Simulation summary

Formula & Symmetry & Method & Remark & E$_f$ [eV/atom] \\
\hline
Cs$_2$NiH$_4$ & I4/mmm & LDA & doubtful: it includes the strain energy of another functional's geometry & -0.29 \\